Simulation summary

When Al5P4Sb in R3m is calculated with r2SCAN, the min. optical phonon freq. at Γ (imag. as negative) is 53.69 cm^-1.

When B7N5P2 in I-4m2 (under an applied pressure of 10 GPa) is calculated with r2SCAN, the min. optical phonon freq. at Γ (imag. as negative) is 221.9 cm^-1, the average lattice thermal conductivity at 300 K is 220.3 W/m·K, the phonon thermal conductivity κ_ph in the plane normal to c at 300 K is 266.9 W/m·K and the average lattice thermal conductivity of the isotopically pure crystal at 300 K is 250.9 W/m·K.

We ran PBEsol+D3 on CdI2-type SiS2 in P-3m1 and found that its min. optical phonon freq. at Γ (imag. as negative) is 237.0 cm^-1.

We ran r2SCAN on SiSn in P-6m2 ((0001)-plane biaxial strain: +2%) and found that its min. optical phonon freq. at Γ (imag. as negative) is 49.75 cm^-1, its average lattice thermal conductivity at 300 K is 49.97 W/m·K, its phonon thermal conductivity κ_ph in the plane normal to c at 300 K is 53.46 W/m·K, its c-axis lattice thermal conductivity at 300 K is 42.98 W/m·K and its average lattice thermal conductivity of the isotopically pure crystal at 300 K is 59.06 W/m·K.